{"formula": "oxygen interstitial close to the SiO2/Si3N4 interface", "case": "1.5 Å into the amorphous Si3N4 from interface 2, bonded to 3 Si at charge +2, bonded to 2 Si at charge -2", "xc": "DFT (r2SCAN)", "remark": "one site in one model; the defect moves or rebonds away from this site; its depth differs with its charge; the same calculation in HSE06 missed its lab check", "transition level above valence band of amorphous Si3N4 (0/-2) [eV]": 1.27}